compound; system; functional; remark; infrared intensity (per cell, field normal to the surface) [km/mol]
hydroxylated α-cristobalite SiO2(101) (single silanols, 4.9 OH/nm²); "band of the bend of CH bonded to two C and Hf (mixed with the C-C stretch of CH bonded to two C and Hf; the 4th highest in wavenumber of 6 such; 4 modes per cell) at the reacting site before the step O-Hf(C5H5)2Cl* + H2O → O-Hf(C5H5)2(OH)* + HCl (earlier: HfCp2Cl2 binds at O-H and loses Cl as HCl), 1.6 nm² cell"; rev-vdW-DF2; not checked against measurements; 15